Q: What does DFT-r2SCAN give for IrCo3Ni in Imm2 (+2% biaxial strain in the (010) plane)?
A: The cell volume per atom is 11.7 Å3/atom.

Task: estimate the rev-vdW-DF2 result for trigonal HfZrVS₆ in P3m1, #156 (+2.25% shear strain between [11-20] and [1-100]).
Answer: mean nearest-neighbor separation 2.486 Å and maximum first-shell bond length around sulfur 2.549 Å

Q: What does DFT-PBEsol give for rhombohedral Sr₂SiGeH₁₂ in R3̄m, #166 (+1.2% biaxial strain in the (0001) plane)?
A: The theoretical Eg^dir is 2.059 eV.

Q: What does r2SCAN+rVV10 give for triclinic C₁₈H₁₂N₄ in P1̄, #2 (at 2 GPa)?
A: The directional harmonic mean hole mass ⟨1/mh*⟩⁻¹ is 0.520 mₑ.